| compound | symmetry | system | method | calculated band gap [eV] | measured |
|---|---|---|---|---|---|
| MgHfN2 | R-3m | on the lattice of MgTiN2 | WC | 0.56 | - |
| Ag2Al2Se3Te | No. 5 | - | LDA | 1.12 | - |
| B3NP2 | No. 44 | - | PBEsol | 0.56 | - |
| SnS | No. 36 | - | PBE0 | 1.65 | SnS (phase not stated): band gap 1.11 eV (77 K, optical absorption) |
| PbSi7C2Ge6 | No. 44 | uniaxial [001] strain of -0.8% | r²SCAN | 0.00 | - |
| ZrCrAu8 | No. 83 | - | r²SCAN+rVV10 | 0.00 | - |
| MgFePt2 | No. 123 | (001) in-plane biaxial strain of +0.5% | HSE06 | 0.00 | - |
| In4AlN4As | No. 44 | - | HSE06 | 0.00 | - |
| SbTe2 | No. 12 | - | r²SCAN+D3(BJ) | 0.35 | - |
| Cs2NaRhF6 | Fm-3m | +3% biaxial strain in the (001) plane | PBEsol | 1.84 | - |
| CrRh4 | I4/m | +0.5% uniaxial strain along [100] | AM05+SOC | 0.00 | - |
| CaZn2H3O3F3 | No. 8 | - | HSE06 | 5.61 | - |